DFT results

Compound; Space group; Theory; Bulk modulus K [GPa]
tetragonal Cs2Li2SeTe; P4mm, tetragonal; PET-OMAD-S (machine-learned potential); 18